Calculated properties

- MgV3O7 [Pnma]: r2SCAN+U shifted to the HSE06 gap onset of direct absorption at 1 per μm 3.84 eV, calculated onset above band gap 0.00 eV, onset of direct absorption at 10 per μm 4.42 eV, direct absorption at 589 nm 0.00 per μm, efficiency of an ideal solar cell 0.5 μm thick by direct absorption 0.2 %